Simulation summary

Bi$_{3}$Pt$_{2}$Rh (space group P3m1, No. 156)
functional: r2SCAN+D4
volume: 23.4 Å³ per atom